Simulation summary

OH-terminated α-cristobalite SiO2(101) with 4.9 single Si-OH groups per nm², band of the bend of OH bonded to Si (mixed with the Si-O stretch of OH bonded to Si; motion of the slab's own bonds; 4 modes per cell) at the reacting site before the step O-H* + HfCp2Cl2 → O-Hf(C5H5)2Cl* + HCl, 1.6 nm² cell
functional: r2SCAN+rVV10
remark: such values missed their lab check in r2SCAN+rVV10
harmonic vibrational frequency of the band's lowest mode: 980 1/cm
harmonic vibrational frequency of the band's highest mode: 985 1/cm

uncovered (110) face of molybdenum, band of the bend of CH bonded to two C and Co (the 6th highest in wavenumber of 6 such; 5 modes per cell) at the reacting site after the step CoCp(CO)2 → Co(C5H5)(CO)* + CO*, 1.1 nm² cell
functional: r2SCAN+rVV10
remark: such values missed their lab check in r2SCAN+rVV10; the product may have lower forms
harmonic vibrational frequency of the band's lowest mode: 818 1/cm
harmonic vibrational frequency of the band's highest mode: 853 1/cm

amorphous InGaZnO4 surface with 6.9 OH groups per nm², band of the antisymmetric C-H stretch of CH3 bonded to Al (2 modes per cell) at the reacting site after the step O-H* + O-AlMe2* → (O)2AlMe* + CH4 (earlier: AlMe3 monomer binds at O-H and loses Me as CH4), 1.2 nm² cell
functional: r2SCAN+rVV10
remark: such values missed their lab check in r2SCAN+rVV10; one small patch, and a learned potential made the glass; noisy force constants; the product may have lower forms
harmonic vibrational frequency of the band's lowest mode: 3084 1/cm
harmonic vibrational frequency of the band's highest mode: 3097 1/cm

bare Si(111)-2×2 with adatoms, band of the symmetric Ge-H stretch of GeH3 bonded to Si (2 modes per cell) at the reacting site after the step Ge2H6(g) → GeH3* + GeH3* (at an adatom and the nearest rest atom (bare Si and bare Si)), 1.5 nm² cell
functional: r2SCAN+rVV10
remark: the product may have lower forms
harmonic vibrational frequency of the band's lowest mode: 2109 1/cm
harmonic vibrational frequency of the band's highest mode: 2120 1/cm